{"compound": "rhombohedral GeCr2VSe6", "space_group": "R3", "system": "substitutional Al impurity at the Ge site, sublattice concentration 1/4", "method": "HSE", "remark": "doubtful: it includes the strain energy of another functional's geometry", "substitutional energy [eV]": -2.34}
{"compound": "trigonal NbS", "space_group": "P-3m1", "system": "substitutional Cd impurity at the Nb site, sublattice concentration 1/18", "method": "r²SCAN+SOC", "remark": "doubtful: it includes the strain energy of another functional's geometry", "substitutional energy [eV]": 1.92}
{"compound": "trigonal TiSi4TaC6", "space_group": "P3m1", "system": "substitutional P impurity at the Si site (site 1 of 4), sublattice concentration 1/16", "method": "HSE", "substitutional energy [eV]": 0.62}
{"compound": "Ni6SiSb", "space_group": "P4/mmm", "system": "Bi substituting for Si, 1 in 4", "method": "r²SCAN", "substitutional energy [eV]": 3.01}
{"compound": "trigonal ordered W0.5Mo0.5Al5", "space_group": "P312", "system": "substitutional Zn impurity at the Al site (site 1 of 5), sublattice concentration 1/30", "method": "GGA-PBEsol", "substitutional energy [eV]": 0.52}
{"compound": "orthorhombic SrCa2ZnO4", "space_group": "Cmcm", "system": "substitutional Al impurity at the Zn site, sublattice concentration 1/4", "method": "r²SCAN", "substitutional energy [eV]": -1.37}
{"compound": "triclinic Au5BiS4", "space_group": "P-1", "system": "substitutional As impurity at the S site (2-fold site), sublattice concentration 1/12", "method": "LDA", "remark": "doubtful: it includes the strain energy of another functional's geometry", "substitutional energy [eV]": 1.00}
{"compound": "Mn2Ir2Co2GaSi", "space_group": "P-4m2", "system": "Cu substituting for Ga, 1 in 4", "method": "r²SCAN+rVV10", "substitutional energy [eV]": 1.71}
{"compound": "stannite Cu2ZnGeTe4", "system": "substitutional Pb impurity at the Ge site, sublattice concentration 1/4", "method": "GGA-PBEsol", "substitutional energy [eV]": 0.22}
{"compound": "trigonal In2BAs3", "space_group": "P3m1", "system": "substitutional Fe impurity at the In site (site 4 of 4), sublattice concentration 1/16", "method": "r²SCAN+rVV10", "substitutional energy [eV]": 0.96}
{"compound": "orthorhombic Sr3Sn2O7", "space_group": "Cmcm", "system": "substitutional Ca impurity at the Sr site (8-fold site), sublattice concentration 1/6", "method": "r²SCAN", "substitutional energy [eV]": 0.08}
{"compound": "Fe5Al8", "space_group": "I-43m", "system": "Ru substituting for Fe (13-fold site), 1 in 10", "method": "HSE", "substitutional energy [eV]": -1.85}